DFT results

Calculations on AgZn2AlS4 in I-42m with Boltzmann equation in r2SCAN yield a relative coherence contribution to the lattice thermal conductivity at room temperature (BTE, r2SCAN) of 2.32 %, a ratio of maximum to minimum directional lattice thermal conductivity at room temperature from the Boltzmann transport equation with the r2SCAN functional of 1.31, a smallest eigenvalue of the κ_L tensor at room temperature (r2SCAN-BTE) of 3.56 W/m·K, an average frequency-normalised phonon linewidth at room temperature (Boltzmann transport, r2SCAN) of 2.03 % and an average κ_L (r2SCAN, 300 K) of 4.3 W/m·K.
With DFT-r2SCAN, we obtain for ScCu3Al2 in #194 a ΔE_f of -0.37 eV per atom.